Simulation summary

crystal & symmetry & case & method & remark & result \\
\hline
RaN2 & C2/c & (010)-oriented surface, 4.5 Å slab & rMS-RPBEl & doubtful: it includes the strain energy of another functional's geometry & surface energy σ 0.49 J m⁻² \\
Ta2MoAlN2 & P21/m & Ta-site Ti (TiTa) (site 1 of 2), on 1 of 8 sublattice sites & HSE06 & - & energy of substitution -1.45 eV \\